- tetragonal Ba₂Sr₂Pd (P4/mmm): DFT-r2SCAN ρ0 × λ (∥ c) 44.21 10⁻¹⁶ Ω m²
- tetragonal LaScCuSi₂ (I4̄m2): DFT-r2SCAN ρ0 × λ (∥ c) 13.97 10⁻¹⁶ Ω m²
- tetragonal Sr₅Ga (P4/mmm), at the lattice parameters of Ca₅Ga: DFT-r2SCAN ρ0 × λ (∥ c) 95.83 10⁻¹⁶ Ω m²
- hexagonal AlZnSn (P6₃mc): DFT-r2SCAN ρ0 × λ (∥ c) 13.38 10⁻¹⁶ Ω m²
- tetragonal ZnIn₂ (I4/mcm): DFT-r2SCAN ρ0 × λ (∥ c) 8.361 10⁻¹⁶ Ω m²
- tetragonal PdNiGe (P4/nmm), -0.5% [001] uniaxial strain: DFT-PBEsol ρ0 × λ (∥ c) 30.38 10⁻¹⁶ Ω m², E_strain 0.216 meV atom⁻¹, σ_uniaxial (tensile > 0) -1.097 GPa
- SrNiGe3 (I4mm): DFT-r2SCAN ρ0 × λ (∥ c) 20.32 10⁻¹⁶ Ω m²
- hexagonal ZrSe (P6₃/mmc): DFT-r2SCAN ρ0 × λ (∥ c) 23.21 10⁻¹⁶ Ω m²